cubic V12AsP3 (Fm-3, cubic) by mBEEF (remark: doubtful: it includes the strain energy of another functional's geometry) → mixing enthalpy with respect to Pm-3n V3P and Pm-3n V3As 3.391 meV atom⁻¹
cubic V6AsP (Pm-3, cubic) by mBEEF (remark: doubtful: it includes the strain energy of another functional's geometry) → mixing enthalpy with respect to Pm-3n V3P and Pm-3n V3As 7.486 meV atom⁻¹